Calculated properties

a VWGe4(110) slab in P4/mmm, No. 123 (6.9 Å film) was studied in DFT (PBEsol), where its net magnetic moment equals 0.15 μB/atom. NbFeNi2 in I4/mmm, No. 139 was studied in DFT (PBEsol), where its net magnetic moment equals 0.43 μB/atom. an IrCo2Ni(11-20) slab in P-6m2, No. 187 (5.2 Å film) was studied in r2SCAN+rVV10, where its net magnetic moment equals 1.43 μB/atom. a Fe2Rh2Pt5(001) slab in Fmmm, No. 69 (11.5 Å film) was studied in r2SCAN meta-GGA, where its net magnetic moment equals 1.11 μB/atom. Ti3Au5 in P4/mmm, No. 123 was studied in DFT (PBEsol), where its net magnetic moment equals 0.06 μB/atom. Within LDA+U+SOC, perovskite RbUO3 is found to have a net magnetic moment of 0.12 μB/atom. CeRuAsO in P4/nmm was studied in r2SCAN+SOC, where its net magnetic moment equals 0.17 μB/atom. Within TASK, a Ca4FeO5(001) slab in I4/m, No. 87 (9.4 Å film) is found to have a net magnetic moment of 0.40 μB/atom.